Simulation summary

tetragonal Pd2SrZr in P4/mmm
functional: DFT-r2SCAN
permittivity at 633 nm (ε1): -3.7
permittivity at 633 nm (ε2): 15

monoclinic STaTe in P2_1/m
functional: r2SCAN+rVV10
permittivity at 633 nm (ε1): 2.7
permittivity at 633 nm (ε2): 7.4

tetragonal Ga2MgPd4Sc in P4/mmm
functional: DFT-r2SCAN
permittivity at 633 nm (ε1): -1.1
permittivity at 633 nm (ε2): 11

hexagonal Nb3PTe3 in P6_3/m
functional: DFT-r2SCAN
permittivity at 633 nm (ε1): 6.0
permittivity at 633 nm (ε2): 13

Ca2MgZn4Al3 in P-4m2
functional: DFT-r2SCAN
permittivity at 633 nm (ε1): -1.6
permittivity at 633 nm (ε2): 18

ZrCoGe3 in Cmmm
functional: DFT-r2SCAN
permittivity at 633 nm (ε1): 8.8
permittivity at 633 nm (ε2): 25

tetragonal RhSn4Sr2Zn3 in P-4m2
functional: DFT-r2SCAN
permittivity at 633 nm (ε1): 0.87
permittivity at 633 nm (ε2): 16

tetragonal Ga2SbY5 in I4/mcm
functional: DFT-r2SCAN
permittivity at 633 nm (ε1): -1.3
permittivity at 633 nm (ε2): 15

orthorhombic AlSr6Zn5 in Cmmm
functional: DFT-r2SCAN
permittivity at 633 nm (ε1): -7.3
permittivity at 633 nm (ε2): 13

tetragonal CoGe2LaRu in I-4m2
functional: DFT-r2SCAN
permittivity at 633 nm (ε1): 3.3
permittivity at 633 nm (ε2): 16

cubic Mg23SiY6 in Fm-3m
functional: DFT-r2SCAN
permittivity at 633 nm (ε1): -9.4
permittivity at 633 nm (ε2): 23

tetragonal ordered HfPtCuIn0.5Al0.5 in P-4m2
functional: DFT-r2SCAN
permittivity at 633 nm (ε1): -2.9
permittivity at 633 nm (ε2): 16

Ag5Sn in C2
functional: DFT-r2SCAN
permittivity at 633 nm (ε1): -18
permittivity at 633 nm (ε2): 14

hexagonal AgLaSi in P6_3/mmc
functional: DFT-r2SCAN
permittivity at 633 nm (ε1): 0.17
permittivity at 633 nm (ε2): 15

tetragonal Pd2Pt5Sc in I4/mmm
functional: DFT-r2SCAN
permittivity at 633 nm (ε1): -13
permittivity at 633 nm (ε2): 31

tetragonal AlGe3La2Ni4 in P-4m2
functional: DFT-r2SCAN
permittivity at 633 nm (ε1): -1.5
permittivity at 633 nm (ε2): 14

tetragonal Pd3Sr5 in I4/mcm
functional: DFT-r2SCAN
permittivity at 633 nm (ε1): -3.9
permittivity at 633 nm (ε2): 11

monoclinic Ca3Pt2Sr2 in C2/m
functional: DFT-r2SCAN
permittivity at 633 nm (ε1): -5.9
permittivity at 633 nm (ε2): 11

hexagonal C2GaSiTi4 in P-6m2
functional: DFT-r2SCAN
permittivity at 633 nm (ε1): 1.4
permittivity at 633 nm (ε2): 18

monoclinic In5Mg2 in C2/c
functional: DFT-r2SCAN
permittivity at 633 nm (ε1): -41
permittivity at 633 nm (ε2): 13

tetragonal CdCu2MnS4 in I-42m
functional: DFT-r2SCAN
permittivity at 633 nm (ε1): 2.6
permittivity at 633 nm (ε2): 0.85

tetragonal CuIr9V2 in P4/mmm
functional: DFT-r2SCAN
permittivity at 633 nm (ε1): -15
permittivity at 633 nm (ε2): 51

monoclinic Ag5Y in C2/m
functional: DFT-r2SCAN
permittivity at 633 nm (ε1): -8.1
permittivity at 633 nm (ε2): 10

rhombohedral Al4Zn in R-3m
functional: DFT-r2SCAN
permittivity at 633 nm (ε1): -50
permittivity at 633 nm (ε2): 36

Ag2Zn2Ga3 in C2/m
functional: DFT-r2SCAN
permittivity at 633 nm (ε1): -28
permittivity at 633 nm (ε2): 25

cubic AgInPdTi in F-43m
functional: DFT-r2SCAN
permittivity at 633 nm (ε1): 5.7
permittivity at 633 nm (ε2): 14

orthorhombic HfScZr4 in Immm
functional: DFT-r2SCAN
permittivity at 633 nm (ε1): 4.3
permittivity at 633 nm (ε2): 23

hexagonal InPd5 in P-62m
functional: DFT-r2SCAN
permittivity at 633 nm (ε1): -8.4
permittivity at 633 nm (ε2): 19

monoclinic AuBi2Pd6 in C2/m
functional: DFT-r2SCAN
permittivity at 633 nm (ε1): -4.6
permittivity at 633 nm (ε2): 19

hexagonal ordered Ba0.5Sr0.5Pt2Sn in P-6m2
functional: DFT-r2SCAN
permittivity at 633 nm (ε1): -5.4
permittivity at 633 nm (ε2): 9.1

hexagonal CaIrSn in P-62m
functional: DFT-r2SCAN
permittivity at 633 nm (ε1): -3.4
permittivity at 633 nm (ε2): 18

YCu3Ni4O12 in Im-3
functional: r2SCAN+U
permittivity at 633 nm (ε1): 2.6
permittivity at 633 nm (ε2): 7.2